First-principles data

[PBEsol on HSE06 geometries] baddeleyite-type hafnium oxide, defect pair of substitutional Ti on the Hf site and substitutional Ba on the Hf site, q = -1, S = 1/2, approximately C1 symmetry (remark: this charge is never the stable one): combined contribution of all barium atoms to the net spin magnetisation = 0.01 electrons, combined contribution of all hafnium atoms to the net spin magnetisation = -0.01 electrons, combined contribution of all oxygen atoms to the net spin magnetisation = 0.99 electrons, combined contribution of all titanium atoms to the net spin magnetisation = 0.00 electrons
[HSE06-D3(BJ)//r2SCAN+rVV10 with a ωB97M-V cluster correction] β-Si3N4(0001) with 6.0 × 10¹⁴ Si-H and 6.0 × 10¹⁴ NH cm⁻², etch step (*N)2(*NH)SiH + HF(g) + HF(g) → (*N)2(*NH)SiF + HF(g) + H2(g) (HF replacing H, with a second HF as the proton's relay), simulation cell of 1.50 nm² (remark: r2SCAN+rVV10 missed its lab check on barriers): E(TS) − E(adsorbed reactants) = 1.77 eV, TS energy relative to isolated reactants = 0.90 eV, transition-state energy relative to the adsorbed products = 2.85 eV
[rev-vdW-DF2] bilayer of GaSe-type GaInS2 (S-In-Ga-S from the bottom) on SnS2 in AbC BaaB stacking, registry given bottom first, anions in caps, strained to a shared lattice constant a (remark: not checked against measurements): energy relative to AbC AccA stacking = 7.33 meV per unit cell, interlayer spacing d (between the facing atomic planes) = 3.004 Å, out-of-plane potential difference (top minus bottom, in vacuum) = 364.8 mV, rigid-layer shear mode frequency = 16.0 cm^-1, LB mode frequency (rigid-layer approximation) = 29.6 cm^-1
[r2SCAN + defect scattering theory] Pd2Al3 (P-3m1), interstitial N next to a vacancy of Al, vacancy on the 1a Al site (remark: not checked against measurements; only metastable, as the same atoms are lower as a pair): direction-averaged residual resistivity per atomic percent in the dilute limit = 41.1 μΩ cm per at.%, residual resistivity increase per at.% of defects along [100], dilute limit = 33.3 μΩ cm per at.%, c-axis residual resistivity per atomic percent in the dilute limit = 56.8 μΩ cm per at.%
[RPBE ΔSCF on r2SCAN+rVV10 geometries] pristine Ir(111), surface Ir atom (bonded to 9 Ir, and to C and Co of the adsorbate; 0.1 Å above the adsorbate-free surface's top heavy atom) beside the adsorbed product of the step CCTBA → CO* + C11H10Co2O5* (CCTBA dissociates at its Co-C bond), at a coverage of 0.98/nm² (remark: its lab check passed, but had no case like this; the product may have lower forms): Ir 4f7/2 core-level binding energy (CLBE, Fermi-level reference, aligned to one measured peak) = 60.40 eV, ΔE_B(Ir 4f7/2) relative to the substrate line = -0.40 eV
[LC-ωPBE-D3(BJ)/SMD//B3LYP-D4] OH⁻-induced Si–H bond rupture in Si(SiH3)3-H (a molecular model of silicon) in aqueous media, with 4 extra explicit water molecules and 1 M etchant, via an associative route (remark: this method missed its lab check; the change with temperature is unreliable): log10 of the reaction rate per bond in 1/s from the Eyring equation at 80 °C with 1 M etchant = -0.2
[r2SCAN molecular dynamics] indium phosphide (F-43m), P PKA, PKA bonded to 4 In, 144-atom supercell, T = 0 K, recoil about 3° off [-1-1-1] and 3° from the direction to a bonded neighbor, impact parameter 0.1 Å with the In atom 2.5 Å ahead (remark: not checked against measurements): stored defect energy after relaxation (17.2 eV PKA) = 5.48 eV
[RPBE//rev-vdW-DF2] Al(Me-amd)(C2H5)* → Al(C2H5)* + Me-amd* on Al/Ru-terminated RuAl(110), Me-amd: N,N'-dimethylacetamidinate: E_a from the adsorbed reactant = 0.64 eV
[rev-vdW-DF2] cyclo-C(CH2CH3)(SiI)CHCHCHCH adsorbed on the Co/Si-terminated CoSi2(110) surface: minimum bond length from adsorbed-species silicon to surface cobalt = 2.15 Å, shortest bond from adsorbate Si to surface Si = 2.40 Å, minimum bond length from adsorbed-species iodine to surface cobalt = 2.82 Å, minimum bond length from adsorbed-species carbon to surface silicon = 1.95 Å, r_max(C–C), adsorbate-internal bonds = 1.57 Å, C-Si bond length of the adsorbed species = 1.93 Å
[r2SCAN+rVV10//rev-vdW-DF2] Cl elimination from adsorbed SiH2Cl2 to adsorbed SiH2Cl on Si-terminated Mo3Si(110) already carrying 8.9 Cl/nm², in-plane cell area 1.35 nm² (remark: the same calculation in rev-vdW-DF2 missed its lab check on clean surfaces' barriers; the layer rearranges into a higher form than its reference, and a lower one may exist; DFT didn't follow the whole path): activation energy of the reverse reaction from the separately adsorbed products = 1.16 eV, transition-state level on the energy profile, with the gas-phase reactant as zero = 2.84 eV
[r2SCAN] amorphous In-Ga-Zn oxide (In:Ga:Zn = 1:4:1), In atom (with a share of the trapped electrons; neighbours O at 2.20, 2.22, 2.26, 2.30 and 2.43 Å; nearest metal Ga at 2.76 Å; 2.92 Å from the defect) at interstitial H (charge -1; as a hydroxyl; nearest metals Ga at 2.4 Å, Zn at 2.4 Å, Ga at 2.5 Å, Ga at 2.5 Å and In at 2.8 Å) (remark: not checked against measurements; a learned potential made the glass; metals trap two of the electrons, and in HSE06 such forms are almost never as stable as charge +1; without the cell's charged background, about 0.2 eV higher per unit of positive charge; with the core hole its sign may differ): In 1s BE shift (initial state only) vs. mean In BE of the defect-free film = 0.18 eV, initial-state In 1s core-level binding energy shift relative to the same atom in the defect-free structure = 0.26 eV
[HISS + transition-state theory with a kT/h prefactor] Ga dangling bond back-bonded to three N atoms near the interface of SiO2 on the polar faces of GaN, 0.7 Å into the GaN from interface 1, the Ga face, (0001), of GaN against SiO2, total charge 0, reaction: Ga-Cl + H2O → Ga-OH + HCl (remark: one path at one site in one model; not checked against measurements): log10 k_f (k_f in s⁻¹, ZPE-corrected) at 125 °C = -11.5, log10 k_f (k_f in s⁻¹, ZPE-corrected) at 400 °C = -1.3, log10 k_−1 (k_−1 in s⁻¹, reverse step, ZPE-corrected) at 125 °C = 8.8, log10 k_−1 (k_−1 in s⁻¹, reverse step, ZPE-corrected) at 400 °C = 10.7